Calculated properties

Within r²SCAN, hexagonal Sc₃Pd₃Ge₂Si (space group P-62m) is found to have an interband ε_2 averaged over 800–2500 nm of 19. monoclinic K₃Al₂P₃ (space group P2₁/m) was studied in r2SCAN+rVV10, where its shortest Al–P bond length equals 2.34 Å and its shortest K–P bond length equals 3.20 Å. Within r²SCAN, cubic CeV₂Al₂₀ (space group Fd-3m) is found to have a real part of the relative permittivity at 633 nm of -14 and an Im(ε) at 633 nm of 24. Within r²SCAN, orthorhombic Cu₂ZnGeSe₂S₂ (space group Fmm2) is found to have an electron effective mass m_e* along the b direction of 0.13 m_e, an a-axis electron effective mass of 0.13 m_e and an electron effective mass along the c axis of 0.15 m_e. Within r²SCAN, hexagonal Ti₃RhIr₂Ga₃ (space group P-62m) is found to have a ΔH_f of -0.9 eV per atom. orthorhombic NiMnS₄ (space group Imma) was studied in r²SCAN, where its average QTAIM charge of Ni equals 0.76 e, its average QTAIM charge of Mn equals 1.33 e and its average QTAIM charge of S equals -0.52 e. C8H8I2NO2Rh (space group P-1) was studied in r2SCAN+rVV10, where its N 2p PDOS per atom integrated over occupied states equals 2.5, its N 2p-band center vs. VBM (occupied states) equals -6.29 eV, its H 1s PDOS per atom integrated over occupied states equals 0.6, its H 1s-band center vs. VBM (occupied states) equals -6.24 eV, its Rh 4d PDOS per atom integrated over occupied states equals 8.1 and its Rh 4d-band center vs. VBM (occupied states) equals -1.93 eV. monoclinic La₂Ir₂In (space group C2/c) was studied in r²SCAN, where its electronic DOS at the Fermi energy equals 0.58 per eV per atom.